Computed values

## ordered WS1.5Se0.5 (space group Imm2)
DFT-r2SCAN results
heat of formation: -0.64 eV/atom

## V3TiRh2 (space group P4mm)
MS-B86bl results
heat of formation: -0.38 eV/atom

## cesium nitrite (CsNO2) (space group Cm)
RPA@r2SCAN results
heat of formation: -0.97 eV/atom
observed: CsNO2 (cubic, Pm-3m): formation enthalpy = -369.4 kJ/mol (298 K)

## Hf3ScTi4P4 (space group I4mm)
MACE-MPA-0 (machine-learned potential) results
heat of formation: -1.14 eV/atom